Computed values

[EAM (force field)] Ag1 Au2 [Cmcm, No. 63], (1 0 0) surface, 4.1 Å film: specific surface energy = 1.01 J m⁻²
[r2SCAN] Au1 Pd4 W1 [Pmmm, No. 47], (1 1 0) surface, 9.1 Å film: specific surface energy = 1.58 J m⁻²
[MEAM (force field)] Cu7 Pd2 [P-31m, No. 162], (11-20) surface, 4.5 Å film: specific surface energy = 1.40 J m⁻²
[PBEsol] Pt5 Rh6 Ta1 [Cmmm, No. 65], (0 1 0) surface, 5.8 Å film: specific surface energy = 2.40 J m⁻²
[vdW-DF-cx] Nb2 Ta1 W8 [C2/m, No. 12], (0 0 1) surface, 20.6 Å film (remark: doubtful: it includes the strain energy of another functional's geometry): specific surface energy = 4.07 J m⁻²
[PBEsol] scheelite LuPO4, (0 0 1) surface, 5.5 Å film: specific surface energy = 0.79 J m⁻²
[WC] Al1 Au1 Ta2 [P4/mmm, No. 123], (1 1 0) surface, 8.1 Å film (remark: doubtful: it includes the strain energy of another functional's geometry): specific surface energy = 2.22 J m⁻²
[r2SCAN] Cu2 Ge1 Se1 Te2 [Imm2, No. 44], (1 0 0) surface, 6.4 Å film: specific surface energy = 0.37 J m⁻²
[r2SCAN] Bi2 Mg1 Sn1 [I-42d, No. 122], (1 1 0) surface, 14.2 Å film: specific surface energy = 0.40 J m⁻²
[PBEsol] Ta5 W3 [P4/mmm, No. 123], (1 1 0) surface, 6.8 Å film: specific surface energy = 3.02 J m⁻²
[HSE06] Ba2 Cu2 Se5 Th1 [C2/m, No. 12], (0 1 0) surface, 4.2 Å film: specific surface energy = 0.48 J m⁻²
[PBEsol] As1 Ca1 In1 [P4/nmm, No. 129], (1 0 0) surface, 12.5 Å film: specific surface energy = 0.80 J m⁻²